- nickel metaphosphate (C2/c, monoclinic): HSE06 theoretical band gap 5.97 eV
- SrAg2Br4 (C2/m, monoclinic): HSE06 theoretical band gap 3.47 eV
- Ca2IrZn2 (Immm, orthorhombic): r²SCAN theoretical band gap 0.00 eV
- Al2AmSe4 (Cccm, orthorhombic): HSE06 theoretical band gap 2.21 eV
- ordered Rb0.5K0.5CoSe2 (C2, monoclinic): HSE06 theoretical band gap 0.00 eV
- CBTS (C2, monoclinic): HSE06 theoretical band gap 2.13 eV; vs expt.: BaCu2SnS4 (P31): band gap 1.95 eV
- magnesium orthosilicate (P-3m1, trigonal): HSE06 theoretical band gap 6.67 eV; vs expt.: Mg2SiO4 (forsterite, Pnma): band gap 8.7 eV (300 K, normal-incidence specular reflectance)
- LaRu2B2 (Fddd, orthorhombic): r²SCAN theoretical band gap 0.00 eV
- In3SbTe6 (P21/m, monoclinic): HSE06 theoretical band gap 0.37 eV
- cubic GdNiSb: HSE06 theoretical band gap 0.50 eV
- NaPuWO4(SeO4) (I-4): HSE06 theoretical band gap 2.93 eV
- Pb2PoI2 (R-3m, rhombohedral): HSE06 theoretical band gap 1.71 eV
- Rb3Ce2MgSe6 (C2/m, monoclinic): HSE06 theoretical band gap 0.25 eV
- FrTl4Cl5 (Immm, orthorhombic): HSE06 theoretical band gap 3.57 eV
- Tl2HgNpBr8 (P2/m, monoclinic): HSE06 theoretical band gap 2.32 eV
- Ba2HfVO6 (I4/mmm): r2SCAN+U theoretical band gap 0.83 eV
- MnTeS4 (P2/m, monoclinic): HSE06 theoretical band gap 0.09 eV
- Ag2AlGeTe4 (Pmn21, orthorhombic): r2SCAN+rVV10 theoretical band gap 0.00 eV
- ferric molybdate (P-1, triclinic): r2SCAN+U theoretical band gap 2.68 eV
- Bi6MgO4(AsO4)4 (P-1, triclinic): HSE06 theoretical band gap 4.71 eV
- Ge3H (R-3m, rhombohedral): HSE06 theoretical band gap 0.82 eV
- Na3Li2SbO5 (C2/m, monoclinic): r²SCAN theoretical band gap 2.95 eV
- Rb2KNbOF5 (I4mm, tetragonal): HSE06 theoretical band gap 2.88 eV
- Bi2NiHfO6 (P21/c): HSE06 theoretical band gap 3.90 eV
- MnSAt (Pmmn, orthorhombic): HSE06 theoretical band gap 0.00 eV
- Y5Co5Ga (Cmcm): r²SCAN theoretical band gap 0.00 eV
- DyCuW2O8 (P-1, triclinic): HSE06 (remark: 4f levels left out) theoretical band gap 2.37 eV
- Y5SbSe5 (C2/m, monoclinic): HSE06 theoretical band gap 0.00 eV
- ScPtZn3 (P21/m): r²SCAN theoretical band gap 0.00 eV
- ordered Mg0.5Cd0.5CoF4 (Cmmm, orthorhombic): HSE06 theoretical band gap 4.50 eV
- Rb3PaU2As6 (C2/m, monoclinic): HSE06 theoretical band gap 1.13 eV
- KY(SeO3)2 (Pnma, orthorhombic): HSE06 theoretical band gap 5.71 eV